Computed values

EAM (force field) run on rhombohedral Ag4Cu3Al (space group R3m), (11-20) surface, 7.0 Å thick film finished: surface energy γ = 1.24 J/m²
r²SCAN run on BaScSi (space group P4/nmm), (100) surface, 9.5 Å film finished: surface energy γ = 0.86 J/m²